* Ni1 Pd1 Si2(001) surface [P2₁/m], 11.7 Å thick film: PBE work function φ 4.63 eV